{"compound": "InN", "space_group": "F4̄3m, no. 216", "system": "+1.6% equibiaxial strain in (001), other strain components zero", "method": "AM05", "ΔE vs. the undeformed cell [meV atom⁻¹]": 6.705, "avg. in-plane stress (+ = tension) [GPa]": 4.059}
{"compound": "CoNiAgIr", "space_group": "Pmm2, no. 25", "system": "ε_[010] = +1%, uniaxial", "method": "r²SCAN", "near-Fermi-level density of states (DOS, window half-width ≈ 0.2 eV) [states/eV per atom]": 0.921, "mean Fermi velocity ⟨v_F⟩ [10⁵ m/s]": 2.647, "DOS spin polarization near E_F [%]": -55.08, "max. atomic spin moment m_s [μB]": 2.155, "ΔE vs. the undeformed cell [meV atom⁻¹]": 1.135, "tension-positive uniaxial stress [GPa]": 2.391}